Within r2SCAN+rVV10 with HSE06 band edges, orthorhombic CaSnO3(010) covered by hexagonal Zr3Al3C5(0001) (remark: this method failed a lab check: a barrier's change between two metals on one substrate) is found to have an n-type Schottky barrier height of 0.102 eV and a p-type Schottky barrier height of 4.11 eV.
trigonal GeO2(01-11) covered by tetragonal NbP(001), coincidence cell 2 was studied in r2SCAN+rVV10 with HSE06 band edges (remark: this method failed a lab check: a barrier's change between two metals on one substrate), where its n-type Schottky barrier height equals 1.07 eV and its p-type Schottky barrier height equals 4.36 eV.
Within r2SCAN+rVV10 with HSE06 band edges, Ce(001) on ZrO2-ended BaZrO3(001) (cubic perovskite structure) is found to have an n-type Schottky barrier height of 0.371 eV.
Within r2SCAN+rVV10 with HSE06 band edges, cubic MgO(100) covered by cubic FeNi3(110) (remark: this method failed a lab check: a barrier's change between two metals on one substrate) is found to have an n-type Schottky barrier height of 3.28 eV and a p-type Schottky barrier height of 3.41 eV.
cubic RbH(100) covered by cubic Na(100) was studied in r2SCAN+rVV10 with HSE06 band edges (remark: this method failed a lab check: a barrier's change between two metals on one substrate), where its n-type Schottky barrier height equals 0.972 eV and its p-type Schottky barrier height equals 2.93 eV.
orthorhombic SrCO3(001) covered by hexagonal WC(11-20), coincidence cell 2 was studied in r2SCAN+rVV10 with HSE06 band edges (remark: this method failed a lab check: a barrier's change between two metals on one substrate), where its n-type Schottky barrier height equals 1.05 eV and its p-type Schottky barrier height equals 5.35 eV.
hexagonal BaTiSi3O9(0001) covered by hexagonal Pt2Si3(0001) was studied in r2SCAN+rVV10 with HSE06 band edges (remark: this method failed a lab check: a barrier's change between two metals on one substrate), where its n-type Schottky barrier height equals 1.90 eV and its p-type Schottky barrier height equals 3.17 eV.
orthorhombic PbO(100) covered by cubic YPt2(111) was studied in r2SCAN+rVV10 with HSE06 band edges (remark: this method failed a lab check: a barrier's change between two metals on one substrate), where its n-type Schottky barrier height equals 0.433 eV and its p-type Schottky barrier height equals 2.47 eV.